Computed values

formula, space group, theory, GH [GPa], Hill-averaged Young's modulus [GPa], C11 [GPa], C12 [GPa], C44 [GPa], highest Γ-point phonon frequency of the simulation cell [cm⁻¹]
Ba3SiS5, P-43m, SevenNet-0+D3(BJ) (machine-learned potential), 14.61, 39.11, 53.58, 33.77, 18.96, 449.2